HSEsol predicts that PbSiGe2 (C2/m) (+3% uniaxial strain along [010]) has a cell volume per atom of 26 Å³/atom.

GGA-PBEsol gives AlCNb3 (Pm-3m) a calculated bandgap of 0.0 eV.

GGA-PBEsol gives AuInPd4 (C2/m) an electronic density of states near the Fermi level (within about 0.2 eV) of 0.478 states/eV per atom, an arithmetic mean of the Voigt and Reuss shear moduli of 51.19 GPa, an E_Hill of 140.2 GPa, a Poisson's ratio (Hill) of 0.369, a longitudinal acoustic velocity (polycrystalline average) of 4.353 km s⁻¹ and a speed of sound (shear waves, polycrystal) of 1.981 km s⁻¹.

PET-MAD-S 1.6 (machine-learned potential) gives HgSe2TeZn2 (Cm) (strained +0.75% in shear between [100] and [010]) a strain energy per atom of 0.132 meV per atom and a shear stress τ of 0.170 GPa.

HSE gives Ti3Sn (Pm-3m) (-1.6% biaxial strain in the (001) plane) an electronic density of states near the Fermi level (within about 0.2 eV) of 0.766 states/eV per atom, an average electron speed at the Fermi level of 2.627 10⁵ m/s, a strain energy per atom of 2.437 meV per atom and a ⟨σ_∥⟩ (tension positive) of -1.810 GPa.

Stillinger-Weber (force field) predicts that Cd3Hg2SSe4 (Imm2) has a lowest optical phonon frequency at Γ (imaginary shown as negative) of 48.87 cm^-1.

PET-OMat-S (machine-learned potential) predicts that CaCu3Sc2 (P4/mmm) (remark: without LO-TO splitting) has a highest optical phonon frequency at Γ of 222 cm^-1.

GGA-PBEsol predicts that AsCdPSn (R3m) has an electronic density of states near the Fermi level (within about 0.2 eV) of 0.095 states/eV per atom, an arithmetic mean of the Voigt and Reuss shear moduli of 21.81 GPa, an E_Hill of 57.89 GPa, a C11 of 96.08 GPa, a C12 of 50.65 GPa and a C13 of 29.79 GPa.

OFR2 gives HfTaMo2 (P4/mmm) an electronic density of states near the Fermi level (within about 0.2 eV) of 1.219 states/eV per atom and an average electron speed at the Fermi level of 4.604 10⁵ m/s.

HSE gives AgPS (Pnma) a calculated smallest direct gap of 1.115 eV.

r²SCAN predicts that IrLiSe2 (R-3m) (-1.5% equibiaxial strain in (11-20)) has a strain energy per atom of 3.158 meV per atom and a ⟨σ_∥⟩ (tension positive) of -1.849 GPa.

LDA+U gives ZnCrF6 (R-3) (+2.4% uniaxial strain along [0001]) (remark: doubtful: the cell isn't fully relaxed) a cell volume per atom of 11 Å³/atom.

HISS gives TaPd (P4/nmm) (+1.5% biaxial strain in the (001) plane) a lowest optical phonon frequency at Γ (imaginary shown as negative) of 140.9 cm^-1.

GGA-PBEsol predicts that Zn4Sb2IBr (I-4) has an effective mass of electrons of 0.09 mₑ.

r²SCAN gives AlBaGaSe4 (Ama2) (+3% axial strain in the [001] direction) a cell volume per atom of 30 Å³/atom.

PBEsol+DMFT predicts that Cu2HfTi3 (P4/mmm) (in the unit cell of Sc3HfCu2) has a calculated bandgap of 0.0 eV.